{"formula": "MgCd2Te3", "sg": "Cc", "case": "Mg vacancy", "xc": "r2SCAN+rVV10 with HSE06 band edges", "remark": "further charges may be stable", "unpaired electrons (charge +2)": 0.00, "unpaired electrons (charge 0)": 0.00, "unpaired electrons (charge -1)": 1, "unpaired electrons (charge -2)": 0.00}
{"formula": "FO3ScSr2(0 0 1) surface", "sg": "P4/nmm", "case": "F-terminated, with Sr beneath, from the bulk band edges", "xc": "DFT (r2SCAN)", "ionization potential [eV]": 4.19}
{"formula": "CdZn4Te4S", "sg": "Imm2", "case": "Cd vacancy", "xc": "r2SCAN+rVV10 with HSE06 band edges", "remark": "further charges may be stable", "unpaired electrons (charge -1)": 1, "unpaired electrons (charge -2)": 0.00}
{"formula": "O9Ta2Te2", "sg": "P2_1/c", "case": "vanadium substitutional on tantalum, site 4e at 0.37 0.0 0.6", "xc": "r2SCAN with HSE06 band edges", "remark": "further charges may be stable", "transition level above valence band (-1/-2) [eV]": 3.33, "transition level below conduction band (-1/-2) [eV]": 1.34, "transition level above valence band (-2/-4) [eV]": 4.38, "transition level below conduction band (-2/-4) [eV]": 0.29}
{"formula": "c-silicon", "case": "zinc–vacancy pair (V(Si)–Zn(Si))", "xc": "hybrid DFT (HSE06)", "transition level above valence band (0/-1) [eV]": 0.67, "transition level below conduction band (0/-1) [eV]": 0.47, "transition level above valence band (-1/-2) [eV]": 0.95, "transition level below conduction band (-1/-2) [eV]": 0.19}
{"formula": "m-zirconia", "case": "yttrium substitutional on zirconium paired with a titanium substitutional on zirconium (Y(Zr)–Ti(Zr))", "xc": "hybrid DFT (HSE06)", "remark": "the host may rearrange around Ti_Zr–Y_Zr(+1); shallow levels aren't counted", "highest stable charge [e]": 1}
{"formula": "scandium carbodiimide", "sg": "R-3c", "case": "magnesium substitutional on scandium (Mg(Sc)), in equilibrium with the phases into which the crystal would decompose", "xc": "r2SCAN with HSE06 band edges", "remark": "further charges may be stable", "formation energy with Fermi level at valence band top (charge 0) [eV]": 2.17, "formation energy with Fermi level at valence band top (charge -1) [eV]": 3.18}
{"formula": "cubic gallium arsenide", "case": "gallium vacancy paired with a tellurium substitutional on arsenic (V(Ga)–Te(As))", "xc": "DFT (r2SCAN)", "remark": "v_Ga can rearrange into a lower defect", "binding energy (positive if they attract) (Te_As(+1) + v_Ga(-2) → Te_As–v_Ga(-1)) [eV]": 1.20, "binding energy (positive if they attract) (Te_As(+1) + v_Ga(-3) → Te_As–v_Ga(-2)) [eV]": 1.40}